Simulation summary

We ran HSE06 on Nb substituting for Al (site 1 of 2) in D022 TaAl3 [I4/mmm] (1 in 27) and found that its substitution energy is 1.10 eV.
When Cd3Hg2S2Te3 (11-20) [R3m, No. 160] (4.4 Å film) is calculated with mBEEF, the ionization energy is 5.73 eV.
We ran r²SCAN+SOC on VRuGa (100) [I4mm, No. 107] (10.5 Å film) and found that its work function is 4.19 eV.
When Sc4FeBi (010) [C2/c, No. 15] (12.4 Å film) is calculated with optB88-vdW, the density of states within about 0.2 eV of the Fermi level is 1.079 states/eV per atom.
When Sb(Ga)^0 (site 2 of 5) in InGa5P3Sb3 [P1, No. 1] (24-atom cell) is calculated with HSE06, the calculated gap between filled and empty levels is 0.000 eV.
When Pd(Au) (10-fold site) in Au2Cu2Sn [I4mm, No. 107] (1 in 10) is calculated with LDA (remark: doubtful: it includes the strain energy of another functional's geometry), the substitution energy is -0.33 eV.
We ran rev-vdW-DF2 on Sn2PtS2Se4 [Cm] and found that its hole mass (harmonic mean over directions) is 0.442 m_e.
When FePt5Zn4 [P4/mmm] is calculated with BEEF-vdW, the density of states within about 0.2 eV of the Fermi level is 0.371 states/eV per atom, the spin polarisation near the Fermi level is -34.93 % and the largest spin moment on one atom is 3.042 μB.
When Sc4TiIr5 (110) [P4/mmm, No. 123] (8.7 Å film) is calculated with r2SCAN, the mean distance to the nearest neighbour is 2.678 Å, the distance between the film's outermost nuclei is 6.962 Å and the shortest distance between two atoms is 2.508 Å.
We ran r2SCAN on Sn(Mg) in Mg2Sc2Ir4B [I4/mmm, No. 139] (1 in 8) and found that its lattice constant a is 6.011 Å, its lattice constant c is 7.619 Å, its mean distance from the doped site to its nearest neighbour is 2.340 Å and its change in volume per atom is 0.873 %.
We ran PBEsol on Pd(Sc)^0 in Mg2Sc3Pd3 [P6_3/mcm, No. 193] (32-atom cell, from the pure elements) and found that its formation energy is 0.47 eV.
When Ti4Ir2Ru [P-1, No. 2] is calculated with r2SCAN, the energy of mixing from Ti4Ir3 and Ti4Ru3 in the R-3 structure is -43.76 meV/atom.